DFT results

diamond cubic Si, Au–Ga complex (Au$_{\mathrm{Si}}$–Ga$_{\mathrm{Si}}$), net spin 2 μB at charge 0 and 1 μB at charge -1 / DFT (r2SCAN) (remark: the spin is unsure; such values missed their lab check) / relaxation energy (charge 0, from the geometry of charge -1): 0.12 eV / Huang Rhys factor (charge 0, from the geometry of charge -1): 8.1 / effective phonon energy (charge 0, along the 0/-1 configuration coordinate): 15 meV / relaxation energy (charge -1, from the geometry of charge 0): 0.09 eV / Huang Rhys factor (charge -1, from the geometry of charge 0): 6.5 / effective phonon energy (charge -1, along the 0/-1 configuration coordinate): 15 meV
monoclinic Ga$_{2}$O$_{3}$, Au incorporated on the Ga sublattice (Au$_{\mathrm{Ga}}$), on the Ga site with 6 O neighbours at a mean 2.00 Å, net spin 1 μB at charge -1 and 0 μB at charge -2 / hybrid DFT (HSE06) (remark: it has rearranged away from the named sites; a lower electronic state was found; such values missed their lab check) / relaxation energy (charge -1, from the geometry of charge -2): 1.65 eV / relaxation energy (charge -2, from the geometry of charge -1): 1.89 eV
ZB InP, Rh incorporated on the In sublattice (Rh$_{\mathrm{In}}$) / r2SCAN+rVV10 with HSE06 band edges (remark: unreliable, as a larger cell changes the relaxation energy greatly) / relaxation energy (electron capture at charge +1): 0.23 eV
alpha-quartz SiO2 [P3221], P on Si's site next to a vacancy of Si, net spin 0 μB at charge -1 and 1 μB at charge -2 / hybrid DFT (HSE06) (remark: a lower electronic state was found; one charge is never the lowest (negative U); from an extrapolated curve; such values missed their lab check) / relaxation energy (charge -2, from the geometry of charge -1): 4.18 eV
monoclinic ZrO$_{2}$ [P2$_{1}$/c, no. 14], O self-interstitial (O$_{\mathrm{i}}$), net spin 1 μB at charge +1 and 0 μB at charge 0 / DD-r2SCAN (remark: one charge is never the lowest (negative U); such values missed their lab check) / relaxation energy (charge 0, from the geometry of charge +1): 1.83 eV
4H-SiC, Cl–H complex (Cl$_{\mathrm{C}}$–H$_{\mathrm{i}}$), on the hexagonal site of C, net spin 1 μB at charge +1 and 0 μB at charge 0, in a metastable form at charge +1 / hybrid DFT (HSE06) (remark: such values missed their lab check) / relaxation energy (charge +1, from the geometry of charge 0): 0.47 eV / Huang Rhys factor (charge +1, from the geometry of charge 0): 7.7 / effective phonon energy (charge +1, along the +1/0 configuration coordinate): 55 meV / relaxation energy (charge 0, from the geometry of charge +1): 0.31 eV / Huang Rhys factor (charge 0, from the geometry of charge +1): 4.9 / effective phonon energy (charge 0, along the +1/0 configuration coordinate): 54 meV
wurtzite GaN, In–N complex (In$_{\mathrm{Ga}}$–N$_{\mathrm{i}}$), net spin 1 μB at charge 0 and 0 μB at charge -1 / HISS (remark: the pair isn't bound at some charges; such values missed their lab check) / relaxation energy (charge 0, from the geometry of charge -1): 0.98 eV / Huang Rhys factor (charge 0, from the geometry of charge -1): 30 / effective phonon energy (charge 0, along the 0/-1 configuration coordinate): 30 meV / relaxation energy (charge -1, from the geometry of charge 0): 0.90 eV / Huang Rhys factor (charge -1, from the geometry of charge 0): 24 / effective phonon energy (charge -1, along the 0/-1 configuration coordinate): 33 meV
polar orthorhombic HfO$_{2}$ [Pca2$_{1}$, no. 29], In incorporated on the Hf sublattice (In$_{\mathrm{Hf}}$), net spin 2 μB at charge +1 and 1 μB at charge 0 / HISS (remark: the same atoms are lower as another defect; such values missed their lab check) / relaxation energy (charge +1, from the geometry of charge 0): 1.34 eV / Huang Rhys factor (charge +1, from the geometry of charge 0): 42 / effective phonon energy (charge +1, along the +1/0 configuration coordinate): 27 meV / relaxation energy (charge 0, from the geometry of charge +1): 1.46 eV / Huang Rhys factor (charge 0, from the geometry of charge +1): 43 / effective phonon energy (charge 0, along the +1/0 configuration coordinate): 29 meV
wurtzite AlN [P63mc], Mo on Al's site, net spin 0 μB at charge +3 and 1 μB at charge +2 / DFT (r2SCAN) (remark: such values missed their lab check) / relaxation energy (charge +3, from the geometry of charge +2): 0.69 eV / Huang Rhys factor (charge +3, from the geometry of charge +2): 9.6 / effective phonon energy (charge +3, along the +3/+2 configuration coordinate): 63 meV / relaxation energy (charge +2, from the geometry of charge +3): 0.72 eV / Huang Rhys factor (charge +2, from the geometry of charge +3): 10 / effective phonon energy (charge +2, along the +3/+2 configuration coordinate): 62 meV
bixbyite Y$_{2}$O$_{3}$, Ni incorporated on the Y sublattice (Ni$_{\mathrm{Y}}$), on the Y site with 6 O neighbours at a mean 2.28 Å, net spin 2 μB at charge -1 and 1 μB at charge -2, in a metastable form at charge -2 / DFT (r2SCAN) (remark: from an extrapolated curve; such values missed their lab check) / relaxation energy (charge -2, from the geometry of charge -1): 1.60 eV
α-Al$_{2}$O$_{3}$, Te incorporated on the O sublattice (Te$_{\mathrm{O}}$), net spin 1 μB at charge -1 and 0 μB at charge -2 / DD-r2SCAN (remark: one charge is never the lowest (negative U); such values missed their lab check) / relaxation energy (charge -1, from the geometry of charge -2): 1.97 eV / Huang Rhys factor (charge -1, from the geometry of charge -2): 29 / effective phonon energy (charge -1, along the -1/-2 configuration coordinate): 62 meV / relaxation energy (charge -2, from the geometry of charge -1): 1.77 eV / Huang Rhys factor (charge -2, from the geometry of charge -1): 25 / effective phonon energy (charge -2, along the -1/-2 configuration coordinate): 65 meV
diamond (C), vacancy–vacancy complex (V$_{\mathrm{C}}$–V$_{\mathrm{C}}$), net spin 1 μB at charge +1 and 2 μB at charge 0 / hybrid DFT (HSE06) (remark: the spin is unsure; such values missed their lab check) / relaxation energy (charge +1, from the geometry of charge 0): 0.10 eV / Huang Rhys factor (charge +1, from the geometry of charge 0): 1.4 / effective phonon energy (charge +1, along the +1/0 configuration coordinate): 73 meV / relaxation energy (charge 0, from the geometry of charge +1): 0.11 eV / Huang Rhys factor (charge 0, from the geometry of charge +1): 1.5 / effective phonon energy (charge 0, along the +1/0 configuration coordinate): 78 meV